DFT results

formula	system	theory	remark	calculated gap between the doped cell's filled and empty bands (at the sampled k-points) [eV]
In₂O₃ (cubic, Ia-3) with a substitutional Se content of 9.5×10²⁰/cm³ (2.08% of O lattice sites)	periodic charge-neutral doping, pristine r2SCAN lattice constants, SOC not included	HSE06 on r2SCAN geometries	not checked against measurements; other states lie between the host-like edges	1.787
Zn₂SnO₄ (P₄₁₂₂) with 25% of the Sn sites occupied by Ge (3.1×10²¹ cm⁻³)	periodic charge-neutral doping, pristine r2SCAN lattice constants, SOC not included	r2SCAN meta-GGA	not checked against measurements; other states lie between the host-like edges	1.895